{"formula": "perovskite modification of KNbO₃", "case": "(111) film at -2% biaxial strain, space group R3m", "xc": "r²SCAN+rVV10", "remark": "not checked against measurements", "O weight at the valence band maximum (VBM)": 1, "CBM Nb fraction": 0.85, "CBM O fraction": 0.13}
{"formula": "rutile TiO₂ with 1 Ti replaced by La and 1 interstitial lithium in a supercell of 16 formula units", "case": "lowest arrangement found, stress-free, space group P1", "xc": "r²SCAN+rVV10", "remark": "not checked against measurements; the rutile cell is partly reconstructed; the rutile cell can't hold a distortion that may lower it", "O weight at the valence band maximum (VBM)": 0.98, "CBM Ti fraction": 0.94, "CBM O fraction": 0.06}
{"formula": "rock-salt SrO with 4 Be for Sr in 16 formula units", "case": "one quasi-random cell, stress-free, space group P1", "xc": "r²SCAN+rVV10", "remark": "not checked against measurements", "O weight at the valence band maximum (VBM)": 0.91, "Sr weight at the valence band maximum (VBM)": 0.08, "CBM Sr fraction": 0.63, "CBM O fraction": 0.30, "CBM Be fraction": 0.07}
{"formula": "anatase TiO2 with 4 Sb for Ti and 1 Ti vacancy in 12 formula units", "case": "lowest arrangement found, stress-free, space group P1", "xc": "r²SCAN+rVV10", "remark": "not checked against measurements", "O weight at the valence band maximum (VBM)": 0.95, "CBM Ti fraction": 0.91, "CBM O fraction": 0.07}
{"formula": "SrZrO₃ (perovskite, 8 f.u.) with 1 Mg-for-Zr and 2 Nb-for-Zr substitutions", "case": "lowest arrangement found, stress-free, space group P-1", "xc": "r²SCAN+rVV10", "remark": "not checked against measurements", "O weight at the valence band maximum (VBM)": 0.95, "CBM Nb fraction": 0.58, "CBM Zr fraction": 0.25, "CBM O fraction": 0.13}
{"formula": "Ruddlesden-Popper-type Sr₅Ti₄O₁₃ with tin substituting for 2 of the titanium atoms in 2 formula units", "case": "lowest arrangement found, stress-free, space group Aea2", "xc": "r²SCAN+rVV10", "remark": "not checked against measurements; its symmetry isn't settled", "O weight at the valence band maximum (VBM)": 0.98, "CBM Ti fraction": 0.95}
{"formula": "perovskite BaZrO₃ supercell of 8 formula units with 2 Ba replaced by Gd and another 1 Ba removed", "case": "lowest arrangement found, stress-free, space group Pmm2", "xc": "r²SCAN+rVV10", "remark": "not checked against measurements; 4f levels left out", "O weight at the valence band maximum (VBM)": 0.96, "CBM Zr fraction": 0.83, "CBM O fraction": 0.10, "CBM Ba fraction": 0.05}
{"formula": "BaZrO₃ (perovskite, 8 f.u.) with 1 Zn-for-Zr and 2 Nb-for-Zr substitutions", "case": "lowest arrangement found, stress-free, space group P4/m", "xc": "r²SCAN+rVV10", "remark": "not checked against measurements; its symmetry isn't settled", "O weight at the valence band maximum (VBM)": 0.76, "Zn weight at the valence band maximum (VBM)": 0.21, "CBM Nb fraction": 0.52, "CBM Zr fraction": 0.36, "CBM O fraction": 0.09}